Simulation summary

Compound & Theory & Remark & Result \\
\hline
SiHI adsorbed on Si-terminated t-MoSi$_2$(112) & rev-vdW-DF2 & - & shortest bond from adsorbate Si to surface Si 2.27 Å; shortest bond from adsorbate Si to surface Mo 2.55 Å; Si-H bond length within the adsorbate 1.50 Å; Si-I bond length within the adsorbate 2.51 Å \\
SiH$_2$F adsorbed on Si-terminated t-WSi$_2$(112) & rev-vdW-DF2 & some starts fell apart, so it may be short-lived & shortest bond from adsorbate Si to surface Si 2.34 Å; F-Si bond length within the adsorbate 1.62 Å; Si-H bond length within the adsorbate 1.50 Å \\
SiI$_2$CH$_3$(ads) on TiSi$_2$(021) (C49 structure, Si termination, a < c < b) & rev-vdW-DF2 & - & shortest bond from adsorbate Si to surface Si 2.37 Å; C-H bond length within the adsorbate 1.10 Å; C-Si bond length within the adsorbate 1.87 Å; longest Si-I bond length within the adsorbate 2.54 Å \\
SiH$_3$ adsorbed on the Si-terminated TaSi$_2$(10$\bar{1}$2) surface & rev-vdW-DF2 & - & shortest bond from adsorbate Si to surface Si 2.32 Å; shortest bond from adsorbate Si to surface Ta 2.86 Å; shortest bond from adsorbate H to surface Ta 2.00 Å; longest Si-H bond length within the adsorbate 1.60 Å \\
SiClI2 adsorbed on Si-terminated ZrSi2(021) (axes c < a < b) & rev-vdW-DF2 & - & shortest bond from adsorbate Si to surface Si 2.30 Å; shortest bond from adsorbate I to surface Zr 3.35 Å; Cl-Si bond length within the adsorbate 2.07 Å; longest Si-I bond length within the adsorbate 2.55 Å \\